With r2SCAN, we obtain for SrZrPt₂Zn₂ in P-3m1 a volume per atom of 20.7 Å^3/atom. With PBEsol, we obtain for MgCdZn₄S₆ in P3m1 (remark: doubtful) a phonon thermal conductivity along the c-axis at 300 K of 6.544 W/(m·K).